r2SCAN+U gives orthorhombic RaCuTe<sub>2</sub>O<sub>7</sub> (space group No. 40) a theoretical bandgap of 2.33 eV.

r2SCAN meta-GGA predicts that orthorhombic Sr<sub>2</sub>PtAl (space group No. 38) has a theoretical bandgap of 0.00 eV.

HSE06 hybrid DFT gives trigonal KTlHgF<sub>6</sub> (space group No. 149) a theoretical bandgap of 4.17 eV.

HSE06 hybrid DFT predicts that monoclinic Na<sub>3</sub>Mg<sub>2</sub>SbS<sub>6</sub> (space group No. 12) has a theoretical bandgap of 2.01 eV.

HSE06 hybrid DFT gives monoclinic Ca<sub>4</sub>AsI<sub>5</sub> (space group No. 12) a theoretical bandgap of 2.72 eV.

HSE06 hybrid DFT gives monoclinic SrU<sub>2</sub>S<sub>5</sub> (space group No. 14) a theoretical bandgap of 1.67 eV.

HSE06 hybrid DFT predicts that monoclinic AgGaP<sub>2</sub>S<sub>6</sub> (space group No. 5) has a theoretical bandgap of 2.00 eV.

r2SCAN meta-GGA gives tetragonal Eu<sub>2</sub>GdSbO<sub>6</sub> (space group No. 87) a theoretical bandgap of 0.48 eV.

HSE06 hybrid DFT predicts that monoclinic Cs<sub>2</sub>Hg<sub>2</sub>I<sub>4</sub>Br<sub>2</sub>·H<sub>2</sub>O (space group No. 7) has a theoretical bandgap of 2.85 eV.

HSE06 hybrid DFT gives monoclinic C<sub>6</sub>H<sub>16</sub>Cl<sub>2</sub>N<sub>2</sub>O<sub>3</sub> (space group No. 4) a theoretical bandgap of 6.41 eV.

r2SCAN meta-GGA gives monoclinic Gd<sub>4</sub>N<sub>2</sub>S<sub>3</sub> (space group No. 12) a theoretical bandgap of 1.63 eV.

HSE06 hybrid DFT predicts that rhombohedral ordered Hf<sub>0.5</sub>Zr<sub>0.5</sub>Ge (space group No. 166) has a theoretical bandgap of 0.00 eV.

r2SCAN meta-GGA predicts that YPuS3 (space group Pnma) has a theoretical bandgap of 0.29 eV.

r2SCAN meta-GGA predicts that La3Cu2Zn7 (space group R-3m) has a theoretical bandgap of 0.00 eV.

HSE06 hybrid DFT gives monoclinic K<sub>5</sub>H<sub>3</sub>F<sub>2</sub> (space group No. 12) a theoretical bandgap of 5.02 eV.

r2SCAN meta-GGA gives rhombohedral NaY<sub>2</sub>SbO<sub>6</sub> (space group No. 146) a theoretical bandgap of 4.09 eV.